DFT results

ordered Mg0.5Zn0.5O (R3m) was studied in BLYP (remark: doubtful: it includes the strain energy of another functional's geometry), where its E_form equals -2.2 eV per atom. Within r²SCAN, a neutral missing carbon atom (v_C) (next to 5 Nb and 1 Ti) in TiTaNb2C4 (P4mm) (32-atom simulation cell) is found to have a mean radial shift ⟨Δr⟩ of the defect's first neighbours (negative if inward) of 0.083 Å and a max. displacement of host atoms of 0.099 Å. A (110)-oriented film of PdNi3 (approx. thickness: 8 Å, orientation: {111} (parent cubic basis), substitution: Au for outermost Pd) was studied in PBEsol, where its total magnetic moment per atom equals 0.5 Bohr magnetons per atom. Within LDA, substitutional bismuth on the tin site (Bi_Sn) in TiSnSe4 (P3m1) (substituted fraction x = 1/4) (remark: doubtful: it includes the strain energy of another functional's geometry) is found to have a substitution energy of 1.1 eV.